Formula; Space group; Case; Theory; Result
orthorhombic MgY₂Co₂; Immm, no. 71; at p = 1.5 GPa; DFT-PBEsol; density of states N(E) averaged over approximately EF ± 0.2 eV 0.606 states/eV per atom
tetragonal LuCoSi; P4/nmm, no. 129; -; MS0; density of states N(E) averaged over approximately EF ± 0.2 eV 0.463 states/eV per atom
CaPdAuGa; R3m; -; TASK; "density of states N(E) averaged over approximately EF ± 0.2 eV 0.400 states/eV per atom; mean magnitude of the group velocity on the Fermi surface 8.252 10⁵ m/s"
Zr4InSnN2; P-6m2; -; rVV10; density of states N(E) averaged over approximately EF ± 0.2 eV 0.469 states/eV per atom
tetragonal PtPd₂Li; P4/mmm, no. 123; -; r2SCAN+rVV10; "density of states N(E) averaged over approximately EF ± 0.2 eV 0.757 states/eV per atom; mean magnitude of the group velocity on the Fermi surface 3.949 10⁵ m/s"
tetragonal Y₃ScIr₄; P4/mmm, no. 123; -; LDA (VWN); density of states N(E) averaged over approximately EF ± 0.2 eV 0.341 states/eV per atom
monoclinic VNi; P2₁/m, no. 11; ε_[010] = -0.8%, uniaxial; r2SCAN+rVV10; "density of states N(E) averaged over approximately EF ± 0.2 eV 1.153 states/eV per atom; mean magnitude of the group velocity on the Fermi surface 2.602 10⁵ m/s; strain-induced change in total energy 0.747 meV/atom; σ_uniaxial (tensile > 0) -2.632 GPa"
orthorhombic VMoP₂; Pmc2₁, no. 26; -; N12; density of states N(E) averaged over approximately EF ± 0.2 eV 0.596 states/eV per atom